Crystal & System & Method & Remark & Result \\
\hline
SiGe (F-43m) at a substitutional C doping level of 8.7×10²⁰ cm⁻³ (Ge-site dopant fraction x = 3.7%) & ordered alloy, periodic dopants in charge state q = 0, undoped lattice parameters from r2SCAN, w/o SOC & TASK on r2SCAN geometries & not checked against measurements & number of mobile carriers per dopant in the bands of the host 0.00 \\
InGaZnO4 (R3m) with Al on 11.1% of the Ga sites (1.4×10²¹ cm⁻³) & crystal with Ga and Zn in separate layers, periodic array of neutral dopants, at the undoped r2SCAN lattice, no spin-orbit coupling & r2SCAN & not checked against measurements & number of mobile carriers per dopant in the bands of the host 0.00 \\
F-43m 3C-SiC with 0.926% In occupancy of the C site (4.5×10²⁰ cm⁻³) & periodic dopants in charge state q = 0, undoped lattice parameters from r2SCAN, w/o SOC & r2SCAN & not checked against measurements; one dopant per cell can't show mixed charge states & number of mobile carriers per dopant in the bands of the host 0.00 \\
Sb-doped In$_{2}$O$_{3}$ (Ia-3, 6.25% of In sites substituted, 1.9×10²¹ cm⁻³) & charge-neutral periodic doping, site bonded to 6 oxygen atoms, cell fixed to the undoped r2SCAN lattice, no spin-orbit interaction & HSE06 on r2SCAN geometries & not checked against measurements; one dopant per cell can't show mixed charge states & number of mobile carriers per dopant in the bands of the host 0.00 \\
ZnO (P63mc) with S on 6.25% of the O sites (2.6×10²¹ cm⁻³) & periodic array of neutral dopants, at the undoped r2SCAN lattice, no spin-orbit coupling & HSE06 on r2SCAN geometries & not checked against measurements & number of mobile carriers per dopant in the bands of the host 0.00; theoretical energy gap of the pure host crystal 2.514 eV; theoretical gap between occupied and unoccupied bands of the doped supercell at the sampled k-points 2.180 eV \\
SiGe (F-43m) with Pb on 6.25% of the Si sites (1.5×10²¹ cm⁻³) & ordered alloy, periodic array of neutral dopants, at the undoped r2SCAN lattice, no spin-orbit coupling & HSE06 on r2SCAN geometries & not checked against measurements & number of mobile carriers per dopant in the bands of the host 0.00; theoretical energy gap of the pure host crystal 1.091 eV; theoretical gap between occupied and unoccupied bands of the doped supercell at the sampled k-points 0.975 eV \\
InP (F-43m) at a substitutional Bi doping level of 6.1×10²⁰ cm⁻³ (P-site dopant fraction x = 3.12%) & periodically arranged neutral impurities, cell dimensions from r2SCAN+rVV10 for the undoped crystal, no spin-orbit interaction & r2SCAN & not checked against measurements & number of mobile carriers per dopant in the bands of the host 0.00 \\
4H-SiC:Sn (P63mc, 1.56% of C sites, [Sn] = 7.6×10²⁰ cm⁻³) & r2SCAN cell dimensions of the dopant-free crystal, periodic neutral dopants, h site 4-fold coordinated by Si, local point group 3m, spin-orbit effects excluded & HSE06 on r2SCAN geometries & not checked against measurements; another form is close in energy, and other methods may prefer it & number of mobile carriers per dopant in the bands of the host 0.00 \\
SiGe (F-43m) at a substitutional N doping level of 7.3×10²⁰ cm⁻³ (Si-site dopant fraction x = 3.12%) & ordered alloy, periodic dopants in charge state q = 0, undoped lattice parameters from r2SCAN, w/o SOC & TASK on r2SCAN geometries & not checked against measurements; one dopant per cell can't show mixed charge states & number of mobile carriers per dopant in the bands of the host 0.00 \\
bulk ZnO (P63mc) in which tin occupies 6.25% of the zinc positions (impurity density 2.6×10²¹ cm⁻³) & periodic dopants in charge state q = 0, undoped lattice parameters from r2SCAN, w/o SOC & TASK on r2SCAN geometries & not checked against measurements; one dopant per cell can't show mixed charge states & number of mobile carriers per dopant in the bands of the host 0.00 \\
monoclinic β polymorph of Ga$_{2}$O$_{3}$ (C2/m) with Ga-site La doping (site fraction 4.17%, dopant density 1.6×10²¹/cm³) & neutral dopant in a periodic supercell, site coordinated by 6 O, undoped r2SCAN lattice parameters, C$_{s}$ site symmetry, without SOC & LAK on r2SCAN geometries & not checked against measurements & number of mobile carriers per dopant in the bands of the host 0.00 \\
Si (Fd-3m) with Ge on 1.56% of the Si sites (7.7×10²⁰ cm⁻³) & periodic array of neutral dopants, at the undoped r2SCAN lattice, no spin-orbit coupling & r2SCAN & not checked against measurements & number of mobile carriers per dopant in the bands of the host 0.00 \\
3C-SiC (F-43m) with Sn on 3.12% of the Si sites (1.5×10²¹ cm⁻³) & periodic array of neutral dopants, at the undoped r2SCAN lattice, no spin-orbit coupling & TASK on r2SCAN geometries & not checked against measurements & number of mobile carriers per dopant in the bands of the host 0.00 \\
InGaZnO$_{4}$:Mg (R3m, 25% substitution on the Zn site, [Mg] = 3.1×10²¹ cm⁻³) & Ga/Zn layer-ordered crystal, periodic neutral dopants, pristine r2SCAN cell, no SOC & LAK on r2SCAN geometries & not checked against measurements & number of mobile carriers per dopant in the bands of the host 0.00 \\
lead-doped silicon (Fd-3m) with a substitutional dopant concentration of 7.7×10²⁰ cm⁻³ (1.56 at.%) & periodic charge-neutral doping, pristine r2SCAN lattice constants, SOC not included & TASK on r2SCAN geometries & not checked against measurements & number of mobile carriers per dopant in the bands of the host 0.00 \\
SnO$_{2}$ (space group P42/mnm) with 2.08% of the Sn atoms replaced by Zr (5.7×10²⁰ cm⁻³) & periodic dopants in charge state q = 0, undoped lattice parameters from r2SCAN, w/o SOC & r2SCAN & not checked against measurements & number of mobile carriers per dopant in the bands of the host 0.00 \\
bulk ZnO (P63mc) in which selenium occupies 6.25% of the oxygen positions (impurity density 2.6×10²¹ cm⁻³) & periodic dopants in charge state q = 0, undoped lattice parameters from r2SCAN, w/o SOC & HSE06 on r2SCAN geometries & not checked against measurements & number of mobile carriers per dopant in the bands of the host 0.00; theoretical energy gap of the pure host crystal 2.514 eV; theoretical gap between occupied and unoccupied bands of the doped supercell at the sampled k-points 1.705 eV \\
4H-SiC:In (P63mc, [In] = 1.0×10²¹ cm⁻³, 2.08% of C sites) & r2SCAN cell dimensions of the dopant-free crystal, periodic neutral dopants, h site 4-fold coordinated by Si, local point group 3m, spin-orbit effects excluded & r2SCAN & not checked against measurements; another form is close in energy, and other methods may prefer it; one dopant per cell can't show mixed charge states & number of mobile carriers per dopant in the bands of the host 0.00 \\
monoclinic β polymorph of Ga$_{2}$O$_{3}$ (C2/m) with Ga-site Sc doping (site fraction 8.33%, dopant density 3.2×10²¹/cm³) & charge-neutral periodic doping, site bonded to 6 oxygen atoms, cell fixed to the undoped r2SCAN lattice, no spin-orbit interaction & HSE06 on r2SCAN geometries & not checked against measurements & number of mobile carriers per dopant in the bands of the host 0.00; theoretical energy gap of the pure host crystal 4.151 eV; theoretical gap between occupied and unoccupied bands of the doped supercell at the sampled k-points 4.457 eV \\
bulk ZnO (P63mc) in which sulfur occupies 2.78% of the oxygen positions (impurity density 1.2×10²¹ cm⁻³) & periodic dopants in charge state q = 0, undoped lattice parameters from r2SCAN, w/o SOC & r2SCAN & not checked against measurements & number of mobile carriers per dopant in the bands of the host 0.00 \\
F-43m 3C-SiC with 0.926% N occupancy of the Si site (4.5×10²⁰ cm⁻³) & ordered doping, neutral 3m-symmetry centers, lattice parameters constrained to undoped r2SCAN values, excluding spin-orbit coupling & TASK on r2SCAN geometries & not checked against measurements; one dopant per cell can't show mixed charge states & number of mobile carriers per dopant in the bands of the host 0.00 \\
Sn-doped Si$_{3}$Ge (P-4m2, 1.5×10²¹ cm⁻³, 12.5% of Ge sites substituted) & ordered alloy, periodic dopants in charge state q = 0, undoped lattice parameters from r2SCAN, w/o SOC & LAK on r2SCAN geometries & not checked against measurements & number of mobile carriers per dopant in the bands of the host 0.00 \\
β-Ga2O3 (C2/m) with In on 1.67% of the Ga sites (6.3×10²⁰ cm⁻³) & periodic array of neutral dopants, site beside 6 O, at the undoped r2SCAN lattice, no spin-orbit coupling & TASK on r2SCAN geometries & not checked against measurements & number of mobile carriers per dopant in the bands of the host 0.00 \\